formula	space group	system	theory	electron affinity [eV]
Mg₂PBr	R3m	(112̄0) facet, 4.2 Å film	HSE06@PBE	3.28
RbNaTiF6	F-43m	(110) surface, 9.0 Å film	HSE06 hybrid DFT	3.64
BiSbBr₆	R3	nanosheet, 3 layers	optB88-vdW	4.73
MgPbSeTe	R3m	(112̄0) facet, 6.4 Å film	r2SCAN meta-GGA	3.79